Calculated properties

DFT-LDA run on titanium triselenide (TiSe₃) (P2₁/m), +2.4% [010]/[100] shear strain finished: density of states within about 0.2 eV of the Fermi level = 0.183 states/eV per atom
vdW-DF-cx run on Ti-Pd-Au compound TiPdAu (I4mm), -1.5% equibiaxial strain in (110) finished: density of states within about 0.2 eV of the Fermi level = 0.500 states/eV per atom, mean Fermi velocity = 3.770 10⁵ m/s, energy relative to the unstrained cell = 9.011 meV/atom, mean in-plane stress, positive in tension = -6.470 GPa
hybrid DFT (HSE06) run on Hg₂SnGeAs₄ (I4̄2m) finished: density of states within about 0.2 eV of the Fermi level = 0.037 states/eV per atom
DFT-LDA run on NbCuAl (P63/mmc) finished: density of states within about 0.2 eV of the Fermi level = 0.422 states/eV per atom
DFT (r2SCAN) run on ordered IrGa₀.₅Al₀.₅ (P4/mmm), using the Co₂GaAl cell parameters finished: density of states within about 0.2 eV of the Fermi level = 0.205 states/eV per atom, mean Fermi velocity = 4.260 10⁵ m/s
rev-vdW-DF2 run on Ba-Pd-In-Sn compound BaPdInSn (R3m) finished: density of states within about 0.2 eV of the Fermi level = 0.524 states/eV per atom, mean Fermi velocity = 5.285 10⁵ m/s
TASK run on BaLa₂Se₃ (barium lanthanum selenide) (P3̄m1) finished: density of states within about 0.2 eV of the Fermi level = 0.405 states/eV per atom
HISS run on TiNbAgAl5 (P4/mmm) finished: density of states within about 0.2 eV of the Fermi level = 0.474 states/eV per atom
DFT-LDA run on Ga₃BNSb₃ (Amm2), using the Ga₃BNAs₃ cell parameters finished: density of states within about 0.2 eV of the Fermi level = 0.150 states/eV per atom
DFT (r2SCAN) run on Mg-La-Ti compound Mg₆LaTi (P4/mmm) (remark: not the ground state) finished: density of states within about 0.2 eV of the Fermi level = 0.463 states/eV per atom, spin polarisation near the Fermi level = 10.53 %
DFT-LDA run on La₃CuAl₃Si₂ (lanthanum copper aluminum silicide) (P6̄2m) finished: density of states within about 0.2 eV of the Fermi level = 0.518 states/eV per atom
DFT (r2SCAN) run on Ru-Cu compound RuCu₃ (Pm3̄m) (remark: doubtful) finished: density of states within about 0.2 eV of the Fermi level = 0.825 states/eV per atom, mean Fermi velocity = 2.971 10⁵ m/s
SCAN run on fluorite-type magnesium hydride finished: density of states within about 0.2 eV of the Fermi level = 0.058 states/eV per atom
rVV10 run on Sc2N (R-3m) finished: density of states within about 0.2 eV of the Fermi level = 0.702 states/eV per atom, mean Fermi velocity = 2.820 10⁵ m/s
hybrid DFT (HSE06) run on ordered Ta₀.₂₅Nb₀.₇₅B (Cm) finished: density of states within about 0.2 eV of the Fermi level = 0.212 states/eV per atom, shear modulus (Hill average) = 223.5 GPa, Young's modulus (Hill average) = 533.8 GPa, Poisson's ratio (Hill average) = 0.194, longitudinal speed of sound in a polycrystal = 7.964 km/s, transverse speed of sound in a polycrystal = 4.907 km/s
rev-vdW-DF2 run on BAlNAs (R3m) finished: density of states within about 0.2 eV of the Fermi level = 0.175 states/eV per atom